At the DFT-r2SCAN level, TaSiAs (P4/nmm) shows a magnetic moment of 0.00 μB per atom.

According to DFT-r2SCAN, Sc5MgSi (scandium magnesium silicide) (C2/c, monoclinic) (remark: the magnetic order is undecided) has a magnetic moment of 0.00 μB per atom.

According to DFT-r2SCAN, AgInTe2 (silver indium telluride) (P-4m2, tetragonal) has a magnetic moment of 0.00 μB per atom.

According to r2SCAN+rVV10, La2AlSe5 (P21/c) has a magnetic moment of 0.00 μB per atom.

At the DFT-r2SCAN level, AuSn2SiAs3 (Pc) shows a magnetic moment of 0.00 μB per atom.

According to r2SCAN+U, CsMo2Br6Cl (I41/amd) has a magnetic moment of 0.00 μB per atom.

According to DFT-r2SCAN, the V-Mn-Ni compound V4MnNi10 (Immm, orthorhombic) (remark: the magnetic order is undecided) has a magnetic moment of 0.12 μB per atom.

At the r2SCAN+rVV10 level, Nb2Ni3P4 (niobium nickel phosphide) (P-62m, hexagonal) shows a magnetic moment of 0.00 μB per atom.

According to DFT-r2SCAN, ScAl3N4 (scandium aluminum nitride) (Cm, monoclinic) has a magnetic moment of 0.00 μB per atom.

According to DFT-r2SCAN, Bi3SnPt4HfY3 (P-43m, cubic) has a magnetic moment of 0.00 μB per atom.

According to DFT-r2SCAN, the Nb-V-Mn compound Nb4V3Mn11 (P4/mmm, tetragonal) has a magnetic moment of 0.09 μB per atom.

At the DFT-r2SCAN level, PrH3 (praseodymium hydride) (Imm2, orthorhombic) (remark: 4f moments left out) shows a magnetic moment of 0.00 μB per atom.

According to DFT-r2SCAN, Be3WMo2N6 (beryllium tungsten molybdenum nitride) (Cm, monoclinic) has a magnetic moment of 0.00 μB per atom.

According to r2SCAN+rVV10, Mg3Y2As2N2 (R-3m, rhombohedral) has a magnetic moment of 0.00 μB per atom.

At the r2SCAN+rVV10 level, ZnCdB2As4 (I-42m, tetragonal) shows a magnetic moment of 0.00 μB per atom.

According to DFT-r2SCAN, LiSc2TaO6 (Pmn21) has a magnetic moment of 0.00 μB per atom.

At the DFT-r2SCAN level, Co3PdSb4 (cobalt palladium antimonide) (P63/mmc, hexagonal) shows a magnetic moment of 0.00 μB per atom.

At the r2SCAN+rVV10 level, Sc2Au3P4 (scandium gold phosphide) (P1, triclinic) shows a magnetic moment of 0.00 μB per atom.

At the DFT-r2SCAN level, GaHf3N5 (gallium hafnium nitride) (P21/m, monoclinic) shows a magnetic moment of 0.00 μB per atom.

According to DFT-r2SCAN, Y2ZrNi3Si3 (P-6m2) has a magnetic moment of 0.00 μB per atom.

At the DFT-r2SCAN level, corundum-type Ti2O3 (R-3c, rhombohedral) shows a magnetic moment of 0.00 μB per atom.

According to r2SCAN+rVV10, Bi2Po2Te (R3m, rhombohedral) has a magnetic moment of 0.00 μB per atom.

According to r2SCAN+rVV10, NiZnP (F-43m) has a magnetic moment of 0.00 μB per atom.

According to r2SCAN+rVV10, Ru2SeS3 (R-3) has a magnetic moment of 0.00 μB per atom.

At the DFT-r2SCAN level, Pt2Au2ZrO5 (platinum gold zirconium oxide) (R3m, rhombohedral) shows a magnetic moment of 0.00 μB per atom.

At the DFT-r2SCAN level, GaNb3N6 (gallium niobium nitride) (P1, triclinic) shows a magnetic moment of 0.00 μB per atom.

According to DFT-r2SCAN, Nb3Fe3C (niobium iron carbide) (Fd-3m, cubic) has a magnetic moment of 0.88 μB per atom.

According to r2SCAN+rVV10, Sr2CaPbO (strontium calcium lead oxide) (P4/mmm, tetragonal) has a magnetic moment of 0.00 μB per atom.

According to DFT-r2SCAN, Sc3GaO4 (P21/c) has a magnetic moment of 0.00 μB per atom.

At the r2SCAN+U level, In2NiGeO6 (C2221, orthorhombic) shows a magnetic moment of 0.00 μB per atom.

At the DFT-r2SCAN level, TaW4C5 (R3m) shows a magnetic moment of 0.00 μB per atom.

At the r2SCAN+rVV10 level, Bi2PdHfO6 (bismuth palladium hafnium oxide) (P21/c, monoclinic) shows a magnetic moment of 0.00 μB per atom.